According to DFT-PBEsol, ordered Zr0.75Hf0.25O2 (Pmm2, #25) (+3% shear strain between [100] and [010]) has a static relative permittivity of 54.

At the DFT-PBEsol level, MgSc2SnO6 (R3, #146) shows a static relative permittivity of 15.

According to DFT-PBEsol, YLiO2 (P6_3/mmc, #194) has a static relative permittivity of 20.

According to r2SCAN+D4, cesium uranyl chloride (C2/m, #12) (+2.25% biaxial strain in the (001) plane, other dimensions held) has a static relative permittivity of 6.

At the DFT-PBEsol level, Y3AlO6 (R3, #146) (at 9 GPa) shows a static relative permittivity of 15.

At the DFT-PBEsol level, Al4GeSb2Se (I-42m, #121) (remark: doubtful) shows a static relative permittivity of 14.

At the DFT-PBEsol level, cadmium metasilicate (P2_1/c, #14) (+2% uniaxial strain along [010]) shows a static relative permittivity of 9.

At the DFT-PBEsol level, double perovskite Ba2CdWO6 (Fm-3m, #225) (remark: doubtful) shows a static relative permittivity of 42.

At the DFT-PBEsol level, NaO (P63/mmc) shows a static relative permittivity of 7.

At the DFT-PBEsol level, MgZn5S4Te2 (R3, #146) shows a static relative permittivity of 10.

At the DFT-PBEsol level, RbMg3CdP3 (Pmm2, #25) shows a static relative permittivity of 16.

At the DFT-PBEsol level, ordered GaP0.5As0.5 (Cm, #8) (remark: doubtful) shows a static relative permittivity of 14.